Simulation summary

Ti3AlN (Pm-3m), +3% biaxial strain in the (111) plane; DFT-r2SCAN; lattice constant a: 4.160 Å; density: 4.268 g/cm³; mean distance to the nearest neighbour: 2.241 Å; shortest distance from N to its first shell of neighbours: 2.080 Å; longest distance from N to its first shell of neighbours: 2.080 Å; strain normal to the (111) plane: -2.961 %; vs experiment: unstrained Ti3AlN (cubic antiperovskite, Pm-3m): a = 4.11 Å